Mo1 Se1 Te1 [P6_3mc], neutral Mo vacancy (VMo), 24-atom cell, from the pure elements / MACE-MPA-0 (machine-learned potential) (remark: doubtful: it includes the strain energy of another functional's geometry) / formation energy: 2.78 eV
Ta2NbSi6 [C222], neutral Si-on-Ta antisite, 36-atom cell, from the pure elements / DFT-PBEsol / formation energy: 4.22 eV
Ga2 In2 P1 Sb3 [R3m] / SevenNet-l3i5 (machine-learned potential) / VRH shear modulus G: 15.63 GPa / VRH Young's modulus: 41.04 GPa / elastic modulus C11: 56.40 GPa / elastic modulus C12: 26.80 GPa / elastic modulus C13: 24.26 GPa / elastic modulus C33: 66.35 GPa
CdI2-type PtSe2, isolated sheet, 5 layers / PBE+D3(BJ) / density of states N(E) averaged over approximately EF ± 0.2 eV: 0.210 states/eV per atom
CoNiGeSi [Pmm2], (110) surface, 8.9 Å film / DFT-r2SCAN / work function: 4.84 eV
GaGe2SbTe5 [P3m1], neutral Te vacancy (next to 6 Ge), 36-atom cell / vdW-DF-cx / density of states N(E) averaged over approximately EF ± 0.4 eV: 0.318 states/eV per atom
Au1 Pt1 Sn8 [C222], (0 1 0) face, 11.8 Å film / DFT-PBE / avg. NN distance rNN: 2.811 Å / film thickness measured between the outermost atomic centers: 8.702 Å / min. internuclear distance: 2.760 Å
C3 Si1 [P-4m2] / DFT-PBE (remark: doubtful: the cell and its end members may not have kept one structure) / mixing enthalpy (reference states: C and Si, both in space group Fd-3m): 422.7 meV/atom